Computed values

PBEsol predicts that diffusive transport of hydrogen along the Σ3[1-10](111) symmetric tilt GB in tungsten (bcc) (remark: the same calculation in r2SCAN missed its lab check) has a segregation energy referenced to the solute's lowest-energy site in bulk W (negative values favor segregation) of -1.21 eV.